formula  symmetry  case  functional  remark  result
gaseous Ti(OMe)3(SMe)  -  name: (methanethiolato)trimethoxotitanium  binary-encounter-Bethe (BEB) theory on Hartree-Fock orbitals with an ωB97M-V threshold  not checked against measurements; Hartree-Fock's electronic state may differ from DFT's  electron-impact ionisation rate coefficient for Maxwellian electrons at kT = 2 eV 6.7e-16 m³/s; electron-impact ionisation rate coefficient for Maxwellian electrons at kT = 3 eV 4.7e-15 m³/s; electron-impact ionisation rate coefficient for Maxwellian electrons at kT = 5 eV 2.8e-14 m³/s; electron-impact ionisation rate coefficient for Maxwellian electrons at kT = 10 eV 1.5e-13 m³/s
wurtzite GaN  P6$_3$mc  arsenic dopant on a nitrogen site, q = +1, 1 unpaired spin, defect density 1e20 cm⁻³, RTA at 300 K without phonon-carrier scattering  HSE06 (partly with r²SCAN force constants) + T-matrix and Boltzmann transport  the same calculation in r2SCAN missed its lab check on dopants that give free carriers; the defect's scattering is probably a little low; leaves out scattering by the defect's spin or reorientation; rough, as its electronic state depends on the k-points  vibrational frequency below which modes carry 50% of the phonon heat flux 1.9 THz; phonon mean-free-path threshold below which 50% of heat conduction occurs 510 nm
OH/NH-terminated β-Si$_3$N$_4$(0001) (6.0 OH/nm², 6.0 NH/nm²)  -  etch step (*N)2(*NH)Si(OH) + HCl(g) → (*N)(*NH)SiCl(OH) + *NH (HCl breaking the Si-N back bond (to *N)), simulation cell of 1.50 nm²  r²SCAN+rVV10  the surface is metastable, as it has a lower form  dipole change Δμ per cell along the outward surface normal (adsorbed-product state minus starting surface) 0.31 e Å
aqueous cleavage of the P-O bond of PO(OH)2-OSi(OH)3 (a cluster model of phosphosilicate glass) by HF with H3O⁺  -  associative mechanism, 3 additional explicit waters, preformed etchant complex at 1 mol/L  LC-ωPBE-D3(BJ)/SMD//B3LYP-D4  this method missed its lab check  Gibbs free energy of the reactant complex relative to the separated reactants at 25 °C 9.4 kJ/mol; G$_{rel}$ of the P–F bond-forming, H-transfer transition state TS1 (25 °C, zero at separated reactants) 81.2 kJ/mol; Gibbs free energy of the first intermediate (adduct) relative to the separated reactants at 25 °C 53.5 kJ/mol; Gibbs energy ΔG of transition state 2 (transfer of hydrogen) relative to the infinitely separated reactants at 25 °C 83.4 kJ/mol; free energy of intermediate 2 (an adduct) with respect to the isolated reactants at 25 °C 82.6 kJ/mol; G$_{rel}$ of the 3rd TS (P–O bond scission with H transfer, T = 25 °C, zero at isolated reactants) 101.1 kJ/mol
single Fe atom on free-standing monolayer 1H-TaS$_2$ with one S of the top layer substituted by O  -  as-landed position, atom supplied from below  rev-vdW-DF2  the same calculation in r2SCAN+rVV10 missed its lab check  z coordinate relative to the sheet's mid-plane -2.01 Å
wet-etch step in which aqueous HF$_2$⁻ breaks the Si-O bond of SiH(OH)$_2$-OSiH$_3$ (a cluster representing HSQ)  -  associative attack at 1 molar etchant, with 3 more water molecules included explicitly  ωB97M-V/C-PCM//B3LYP-D4  this method missed its lab check  Gibbs free energy of the reactant complex relative to the separated reactants at 25 °C 11.4 kJ/mol; activation free energy from the separated reactants to the first transition state (Si–F bond formation) at 25 °C 40.4 kJ/mol; relative Gibbs energy of the intermediate adduct (25 °C, separated reactants taken as zero) 27.8 kJ/mol; ΔG$_{TS2}$ (Si-O breaking + H transfer, T = 25 °C, relative to the free reactants) 32.9 kJ/mol; relative Gibbs energy of the post-reaction complex (25 °C, separated reactants as zero) 8.2 kJ/mol
hydrogen-terminated Si(111) surface with one H atom bonded to each topmost Si  -  reaction Si-H* + SiCl4 → Si-SiCl3* + HCl (ligand exchange on a hydrogen-ended surface), in-plane supercell area of 1.15 nm²  r²SCAN+rVV10  not checked against measurements  energy barrier relative to the adsorbed reactants 2.69 eV; energy of the activated complex with the isolated reactants taken as zero 2.42 eV; reverse activation energy relative to the adsorbed products 2.06 eV; overall activation energy (maximum energy increase from any state to any later state, including desorption) 2.69 eV
GaCl⁺ + PH$_3$ + 2e⁻ channel in electron ionization of gas-phase GaCl(PH$_3$)  -  -  CCSD(T)//ωB97X-D3(BJ)  not checked against measurements  0 K thermochemical threshold energy 10.05 eV
the reaction O2* → 2 O* on Rh(111) precovered with 6.0 CO per nm²  -  1.01 nm² cell  harmonic transition-state theory on optB88-vdW//rev-vdW-DF2  the same calculation in rev-vdW-DF2 missed its lab check on clean surfaces' barriers; any barrier to entering the layer is left out  log10 of the reactive sticking coefficient at 300 °C, neglecting site blocking by the layer 0.0
one Ni atom on free-standing nanoporous graphene with a H-terminated one-ring pore (6 C atoms removed, 6 rim atoms each bonded to one H)  -  at the energy maximum along the penetration reaction coordinate  r²SCAN+rVV10  -  vertical distance from the sheet midplane 0.37 Å; Bader effective charge of Ni, positive for electron loss 0.39 e; Hirshfeld atomic spin moment, Ni 0.35 Bohr magnetons; net spin magnetization 0 Bohr magnetons; distance of closest approach between Ni and H atoms 1.73 Å; distance of closest approach between Ni and C atoms 1.90 Å
Ir  Fm$\bar{3}$m  substitutional iodine  PBEsol + defect scattering theory  -  Δρ$_0$/c in the dilute limit 5.53 μΩ cm per at.%
gaseous MnOF  -  name: fluorooxomanganese  ωB97X-D3(BJ)  -  ω$_{harm}$ (mode 1 of 4, numbered by increasing wavenumber) 79 cm^-1; ω$_{harm}$ (mode 2 of 4, numbered by increasing wavenumber) 128 cm^-1; ω$_{harm}$ (mode 3 of 4, numbered by increasing wavenumber) 537 cm^-1; ω$_{harm}$ (mode 4 of 4, numbered by increasing wavenumber) 697 cm^-1
In$_2$O$_3$ (amorphous)  -  O atom (of a hydroxyl; neighbours In at 2.18 Å (which has 5 O), In at 2.20 Å (6 O), In at 2.25 Å (5 O); H at 0.972 Å; 0.97 Å from the defect) at interstitial H (charge +1; as a hydroxyl; nearest metals In at 2.6 Å, In at 2.6 Å, In at 2.7 Å, In at 3.1 Å and In at 3.3 Å)  LAK ΔSCF on r²SCAN geometries  a learned potential made the glass; without the cell's charged background, about 0.2 eV higher per unit of positive charge  O 1s core-level shift (CLS) from the mean O binding energy in the pristine film 2.23 eV
aqueous [Zr(NH$_2$O)(OH)$_3$(H$_2$O)$_2$] complex  -  distorted pentagonal bipyramidal, singlet, ligand bound by 1 O on N and 1 amine N; ligand, in any protonation state: hydroxylamine  ωB97M-V/SMD//B3LYP-D4 with no outer waters  -  IAO partial charge of Zr 1.66 e; IAO fragment charge of the NH$_2$O ligand -0.35 e; mean partial charge per coordinated hydroxide in the intrinsic atomic orbital basis -0.53 e; average IAO charge per water ligand 0.13 e; highest IAO charge on any H atom 0.429 e
amorphous In-Ga-O with In:Ga = 2:1  -  H atom (of a hydroxyl; nearest O at 1.025 and 1.54 Å; its O has In at 2.08 Å (which has 4 O), In at 2.14 Å (6 O)) at an O vacancy holding two H (charge +2; as one H on metal and a hydroxyl; the missing O was bonded to 3 In and 1 Ga; nearest metals In at 2.1 Å, Ga at 2.1 Å, In at 2.4 Å, In at 2.6 Å and In at 3.3 Å)  LAK on r²SCAN geometries  such values missed their lab check, which had only other elements; a learned potential made the glass  ²H quadrupole coupling C_Q (eQV_zz/h) 0.138 MHz; η (EFG) 0.17
alpha-Ti  P63/mmc  Ga on Ti's site next to a vacancy of Ti, in the lowest form on its migration path  PBEsol  -  site-projected magnetic moment at the solute, μ$_{solute}$ 0.0 Bohr magnetons; ΔM$_{tot}$ (defective minus pristine cell) 0.0 Bohr magnetons